DFT results

Compound, Symmetry, measured, Method, Remark, Result
cubic BaTiO₃, "Pm3̄m, #221", "Young's modulus 120 GPa (cubic, ceramic, above Tc), C11 214 GPa (cubic), C12 140 GPa (cubic), C44 108 GPa (cubic, single crystal, paraelectric phase); BaTiO3 (tetragonal, P4mm): shear modulus 67 GPa (polycrystal, 293 K), Poisson's ratio 0.332 (polycrystal, 293 K, isotropic average from single-crystal data)", MACE-MPA-0 (machine-learned potential), -, shear modulus (VRH average) 104.8 GPa; VRH Young's modulus 261.5 GPa; elastic constant C11 285.4 GPa; elastic constant C12 115.9 GPa; elastic constant C44 120.9 GPa; ν_VRH 0.247
BaLiBi, "P6₃/mmc, #194", -, MACE-MPA-0 (machine-learned potential), -, shear modulus (VRH average) 20.08 GPa; VRH Young's modulus 48.07 GPa; elastic constant C11 58.15 GPa; elastic constant C12 9.60 GPa; elastic constant C13 16.94 GPa; elastic constant C33 36.99 GPa
Fe₄IrIn₅, "P4/mmm, #123", -, SevenNet-l3i5 (machine-learned potential), doubtful: it relaxed to a cell whose proportions differ from the given one's by over 8%, shear modulus (VRH average) 20.47 GPa; VRH Young's modulus 58.36 GPa; elastic constant C11 130.6 GPa; elastic constant C12 129.6 GPa; elastic constant C13 125.2 GPa; elastic constant C33 169.2 GPa
ScAuGa, "P6̄2m, #189", -, SevenNet-0 (machine-learned potential), -, shear modulus (VRH average) 16.18 GPa; VRH Young's modulus 46.12 GPa; elastic constant C11 127.1 GPa; elastic constant C12 93.15 GPa; elastic constant C13 94.94 GPa; elastic constant C33 110.7 GPa
CdYCu₄, "F4̄3m, #216", -, PET-MAD-S 1.6 (machine-learned potential), -, shear modulus (VRH average) 44.84 GPa; VRH Young's modulus 116.7 GPa; elastic constant C11 142.6 GPa; elastic constant C12 75.86 GPa; elastic constant C44 54.62 GPa; ν_VRH 0.302
Ag₂CdSnSTe₃, "Cc, #9", -, DFT-PBEsol, -, shear modulus (VRH average) 13.65 GPa; VRH Young's modulus 37.21 GPa; largest normal-mode wavenumber at the simulation cell's Brillouin-zone center 286.1 1/cm; energy measured from that of the Cm ordering with an unlike-pair fraction of 67% 0.715 meV per atom; ν_VRH 0.363; longitudinal sound velocity v_l (polycrystalline) 3.276 km/s
C24H20ClNO2Te2, P-1, -, r2SCAN+D3(BJ), -, shear modulus (VRH average) 2.48 GPa; VRH Young's modulus 6.77 GPa; ν_VRH 0.363
In₅CuSe₆S₂, "R3m, #160", -, PET-MAD-S 1.6 (machine-learned potential), -, shear modulus (VRH average) 23.44 GPa; VRH Young's modulus 62.54 GPa; elastic constant C11 99.91 GPa; elastic constant C12 45.75 GPa; elastic constant C13 40.14 GPa; elastic constant C33 113.9 GPa